Calculated properties

formula & space group & case & functional & remark & result & experiment \\
\hline
FeMnNi3 & Imm2, no. 44 & - & HSE & - & calculated band gap 0.00 eV & - \\
Ta2Cr & I4/mmm & - & GGA-PBEsol & - & electronic density of states near the Fermi level (within about 0.2 eV) 1.139 states/eV per atom; average electron speed at the Fermi level 3.920 10⁵ m/s; Hill-averaged shear modulus GH 46.40 GPa; VRH-averaged elastic modulus E 130.2 GPa; C11 347.0 GPa; C12 155.9 GPa & - \\
C3H3IN2O3 & P21/m, no. 11 & at 1.5 GPa & HSE06+D3(BJ) & - & mean atomic volume 11.7 A^3/atom & - \\
ScMnC2 & P4/nmm, no. 129 & - & GGA-PBEsol & - & C13 110.1 GPa; C33 465.2 GPa; C44 65.22 GPa; largest on-site spin moment 0.989 μ_B; Poisson's ratio (Voigt–Reuss–Hill average) 0.308; polycrystalline longitudinal sound velocity 7.959 km/s & - \\
TiRu3 & I4/mmm, no. 139 & on the lattice of TiAl3 & GGA-PBEsol & - & C13 91.26 GPa; C33 204.6 GPa; C44 85.26 GPa; Poisson's ratio (Voigt–Reuss–Hill average) 0.310 & - \\
PbTaNO2 & P4/mmm, no. 123 & - & GGA-PBEsol & - & C13 115.4 GPa; C33 400.6 GPa; C44 95.56 GPa; Poisson's ratio (Voigt–Reuss–Hill average) 0.276; polycrystalline longitudinal sound velocity 5.796 km/s; aggregate shear-wave velocity VS 3.224 km/s & - \\
Y5Ti3N8 & R-3m & +1.6% uniaxial strain along [1-100], other dimensions held & HSE & - & electronic density of states near the Fermi level (within about 0.4 eV) 0.227 states/eV per atom; strain energy Es 3.858 meV atom⁻¹; longitudinal stress in uniaxial tension (+) or compression (−) 6.185 GPa & - \\
L12 FePt3 & Pm-3m, no. 221 & +1.6% uniaxial strain along [111] & PBEsol+SOC & not the ground state & electronic density of states near the Fermi level (within about 0.2 eV) 1.146 states/eV per atom; largest on-site spin moment 3.220 μ_B; maximum magnitude of the site-projected orbital moment 0.080 μ_B & unstrained FePt3 (Cu3Au type, Pm-3m): ordered moment = 3.3 μB (for Fe, 0 K, saturation moment) \\
CoCrCl6 & R-3 & - & SCAN & - & total magnetic moment per atom 0.13 μB/atom & - \\
KPF6 & R-3, no. 148 & - & GLLB-SC & - & calculated band gap 13.00 eV & - \\
RbLiCuAs & P21/m, no. 11 & +3% biaxial strain in the (001) plane & r²SCAN & - & electron effective mass m* 0.34 m_0 & - \\
PbZnSe2 & P4/mmm & - & HSE & doubtful: it includes the strain energy of another functional's geometry & formation energy -0.09 eV/atom & - \\
C10H24Cu2N4O8 & P-1, no. 2 & at 2 GPa & r2SCAN+D3(BJ) & not the ground state & lowest optical phonon frequency at Γ (imaginary shown as negative) 71.28 1/cm & - \\
Hf2ZrN2 & R3m, no. 160 & - & LAK & doubtful: it includes the strain energy of another functional's geometry & formation energy -1.55 eV/atom & - \\
Cd3MnTe4 & R3m, no. 160 & spins alternating (10-10) planes & GGA-PBEsol & - & largest on-site spin moment 4.134 μ_B; energy relative to the FM-initialized state -95.27 meV per Mn atom & - \\
CuPdNi2Al2 & Amm2 & - & MACE-MPA-0 (machine-learned potential) & - & lowest optical phonon frequency at Γ (imaginary shown as negative) 108.4 1/cm & - \\
Fe2Mn & P-3m1 & - & GGA-PBEsol & - & formation energy 0.06 eV/atom & - \\
Fe5RhCu2 & I4/mmm, no. 139 & - & GGA-PBEsol & - & density 9.076 g cm⁻³; mean NN distance 2.534 Å; unit-cell edge length a 5.069 Å; cell parameter along the c axis 7.252 Å; mean distance d_avg of the 12 nearest atoms from the Cu site 2.544 Å & - \\
VOCl2 & C2/m, no. 12 & - & DFT-LDA & doubtful: it includes the strain energy of another functional's geometry & formation energy -1.97 eV/atom & VOCl2 (Immm): formation enthalpy = -165 kcal/mol (298 K) \\
SbAl6P7 & R3m & - & r²SCAN & - & mean atomic volume 21.7 A^3/atom & - \\
TiCo2Sn & P4/mmm & +1% biaxial strain in the (001) plane & r²SCAN & - & lowest optical phonon frequency at Γ (imaginary shown as negative) 131.7 1/cm & - \\
PuCo3 & R-3m, no. 166 & +1.5% biaxial strain in the (0001) plane, other dimensions held & GGA-PBEsol & doubtful & total magnetic moment per atom 0.40 μB/atom & - \\
AgGaOS & P21/c, no. 14 & - & MACE-MPA-0 (machine-learned potential) & - & mean atomic volume 19.4 A^3/atom & - \\
CrNi2Ga & Pm-3m, no. 221 & - & PBEsol+DMFT & not the ground state & largest paramagnetic-state d-shell local moment at long times 3.202 μ_B; largest instantaneous d-shell magnetic moment 3.517 μ_B & - \\
Mg2CdZnO4 & Pm & +0.8% uniaxial strain along [100] & GGA-PBEsol & - & calculated smallest direct gap 1.391 eV & - \\
Nb5W4Ta & P4/mmm & - & HSE & - & formation energy -0.03 eV/atom & - \\
Ti4W5 & I4/mmm, no. 139 & - & DFT-LDA & - & electronic density of states near the Fermi level (within about 0.2 eV) 1.266 states/eV per atom & - \\
OsNi12Ga3 & P4/mmm & - & MACE-MPA-0 (machine-learned potential) & - & mean atomic volume 11.5 A^3/atom & - \\
LaNd2SnO & P4/mmm, no. 123 & +2% biaxial strain in the (001) plane & PET-OMat-S (machine-learned potential) & - & mean atomic volume 25.5 A^3/atom & - \\
Fe2Si8As3P5 & P1 & P1 order with 58% unlike pairs & HSE & - & calculated band gap 1.82 eV & - \\
AgCuF6 & P312, no. 149 & - & PET-MAD-S 1.6 (machine-learned potential) & - & mean atomic volume 12.1 A^3/atom & - \\
YInCu2Te4 & P2/m & - & GGA-PBEsol & - & power reflection coefficient at 589 nm 43.20 %; n at 589 nm 4.104; extinction coefficient κ (λ = 589 nm) 1.688; n at 193 nm 1.318; extinction coefficient κ (λ = 193 nm) 2.100 & - \\